Computed values

* Pt$_4$Ti$_3$ (I4/mmm, #139): DFT-r2SCAN V/N 15.9 A^3/atom